Computed values

Q: What does PBEsol on HSE06 geometries give for a pair made of a F interstitial defect and a F substitutional on O in monoclinic HfO<sub>2</sub> (P2<sub>1</sub>/c, monoclinic) (charge -1, spin 1/2, on the O site with 3 Hf at a mean 2.08 Å, about C1 symmetry, nucleus: Hf with 7 O at 2.04 to 2.21 Å, 4.06 Å from the atom with the most spin) (remark: hardly checked against measurements for such a metal; the orbital term is left out, and may be large; the isotropic part lacks core polarization)?
A: The isotropic hyperfine coupling constant of ¹⁷⁷Hf is 23.0 MHz and the ¹⁷⁷Hf dipolar HFC A<sub>dip</sub> (A∥ = A<sub>iso</sub> + 2A_dip) is -0.89 MHz.